Computed values

NH$_3$ adsorbate on Ru(0001) precovered with ethylcyclopentadienyl at an areal density of 1.9 nm⁻², periodic surface cell of 1.59 square nanometres by RPBE//rev-vdW-DF2 (remark: the same calculation in rev-vdW-DF2 missed its lab check on clean surfaces; the clean surface's cell may differ in width) => change in adsorption energy from the clean surface (positive if weaker) 0.48 eV
adsorbed HCO on Mo(110) (cyclopentadienyl precoverage 2.3 nm⁻²), periodic surface cell of 1.75 square nanometres by rev-vdW-DF2 (remark: this method missed its lab check on clean surfaces; the clean surface's cell may differ in width) => change in adsorption energy from the clean surface (positive if weaker) 0.10 eV
N$_2$H$_4$ coadsorbed with acac on Ir(111) (acac preadsorbed at 3.1 nm⁻²), 1.61 nm² cell, acac: acetylacetonate by r²SCAN+rVV10//rev-vdW-DF2 (remark: the same calculation in rev-vdW-DF2 missed its lab check on clean surfaces; the layer rearranges into a higher form than its reference, and a lower one may exist; the layer has a lower arrangement that the search missed; the search may have missed a lower arrangement of the layer; the clean surface's cell may differ in width) => change in adsorption energy from the clean surface (positive if weaker) 0.13 eV
RuCp2 adsorbed on Al-terminated RuAl(100) precovered with 14.9 Al per nm², periodic surface cell of 1.61 square nanometres by r²SCAN+rVV10//rev-vdW-DF2 (remark: the same calculation in rev-vdW-DF2 missed its lab check on clean surfaces; the layer is metastable; it binds differently on the clean surface) => change in adsorption energy from the clean surface (positive if weaker) -0.17 eV
adsorbed Ta(CH$_3$O)$_5$ on the aluminum-terminated (110) surface of Al$_3$Ta already bearing 7.5 CH$_3$ per square nanometer, periodic surface cell of 1.86 square nanometres by optB88-vdW//rev-vdW-DF2 (remark: the same calculation in rev-vdW-DF2 missed its lab check on clean surfaces; an adsorbed state may be short-lived; it binds differently on the clean surface) => change in adsorption energy from the clean surface (positive if weaker) 2.70 eV
cyclo[CCHCHCHCH] adsorbed on Si-terminated C54-TiSi2(111) precovered with 2.2 Ti(Cp) per nm², periodic surface cell of 1.82 square nanometres by rev-vdW-DF2 (remark: this method missed its lab check on clean surfaces; the surface itself rearranges; the clean surface's cell may differ in width) => change in adsorption energy from the clean surface (positive if weaker) 0.73 eV
Rh(cyclo[C(CHCH3)CHCHCHCH]) adsorbed on Rh(111) precovered with 4.0 N per nm², 1.01 nm² cell by RPBE//rev-vdW-DF2 (remark: the same calculation in rev-vdW-DF2 missed its lab check on clean surfaces; it binds differently on the clean surface) => change in adsorption energy from the clean surface (positive if weaker) -0.19 eV
MoO2Br2 adsorbed on Si-terminated tetragonal MoSi2(112) precovered with 12.1 O per nm², 1.24 nm² cell by RPBE//rev-vdW-DF2 (remark: the same calculation in rev-vdW-DF2 missed its lab check on clean surfaces; the surface itself rearranges; the layer rearranges into a higher form than its reference, and a lower one may exist; it may split as it lands; an adsorbed state may be short-lived; the layer has a lower arrangement that the search missed; may include a further rebuilding of the surface; it binds differently on the clean surface) => change in adsorption energy from the clean surface (positive if weaker) 0.77 eV
Ni(iPr-dad)2 adsorbed on Al/Ni-terminated NiAl(110) precovered with 12.2 Al per nm², 1.64 nm² cell, iPr-dad: 1,4-diisopropyl-1,4-diazabutadiene by RPBE//rev-vdW-DF2 (remark: the same calculation in rev-vdW-DF2 missed its lab check on clean surfaces; it binds differently on the clean surface) => change in adsorption energy from the clean surface (positive if weaker) -0.03 eV
acac adsorbed on Al-terminated θ-CuAl2(001) precovered with 10.9 O per nm², 1.83 nm² cell, acac: acetylacetonate by r²SCAN+rVV10//rev-vdW-DF2 (remark: the same calculation in rev-vdW-DF2 missed its lab check on clean surfaces; the surface itself rearranges; the layer rearranges into a higher form than its reference, and a lower one may exist; an adsorbed state may be short-lived; the layer has a lower arrangement that the search missed; the clean surface's cell may differ in width) => change in adsorption energy from the clean surface (positive if weaker) -0.14 eV
Al(N(CH3)2)3 adsorbed on Al/Rh-terminated RhAl(110) precovered with 12.4 F per nm², periodic surface cell of 1.77 square nanometres by optB88-vdW//rev-vdW-DF2 (remark: the same calculation in rev-vdW-DF2 missed its lab check on clean surfaces; the surface itself rearranges; the layer rearranges into a higher form than its reference, and a lower one may exist; an adsorbed state may be short-lived; the layer has a lower arrangement that the search missed; may include a further rebuilding of the surface; it binds differently on the clean surface) => change in adsorption energy from the clean surface (positive if weaker) -0.49 eV
Co(cyclo[CCHCHCHCH])(CO)2 adsorbed on Si-terminated CoSi2(111) precovered with 1.3 Co(Cp) per nm², periodic surface cell of 1.49 square nanometres by r²SCAN+rVV10//rev-vdW-DF2 (remark: the same calculation in rev-vdW-DF2 missed its lab check on clean surfaces; an adsorbed state may be short-lived) => change in adsorption energy from the clean surface (positive if weaker) 0.09 eV
CoCp(CO)2 adsorbed on Co/Si-terminated CoSi(100) precovered with 20.5 Co per nm², 1.56 nm² cell by rev-vdW-DF2 (remark: this method missed its lab check on clean surfaces; a pose with a barely broken bond is lower; an adsorbed state may be short-lived; it may split as it lands; it binds differently on the clean surface) => change in adsorption energy from the clean surface (positive if weaker) -1.10 eV
Co(acac)2 adsorbed on Al/Co-terminated CoAl(110) precovered with 5.0 CH3 per nm², 1.6 nm² cell, acac: acetylacetonate by RPBE//rev-vdW-DF2 (remark: the same calculation in rev-vdW-DF2 missed its lab check on clean surfaces; it binds differently on the clean surface) => change in adsorption energy from the clean surface (positive if weaker) -0.21 eV